Calculated properties

Formula  System  Functional  Remark  Initial-state O 1s binding-energy shift (relative to its element's mean in the defect-free film) [eV]  Initial-state O 1s binding-energy shift (relative to the same atom without the defect) [eV]
InGaZnO4 in a low-density amorphous state at 5.24 g/cm³  O atom (bonded to 2 Ga and 1 Zn; 2.91 Å from the defect) at an O vacancy holding two H (charge 0; as two H on metals; the missing O was bonded to 2 Ga and 2 Zn; nearest metals Ga at 1.8 Å, Zn at 2.1 Å, Ga at 2.7 Å, Zn at 2.7 Å and Zn at 3.6 Å)  r²SCAN  not checked against measurements; a learned potential made the glass; includes a lasting rearrangement of the glass; with the core hole its sign may differ  -0.04  -0.43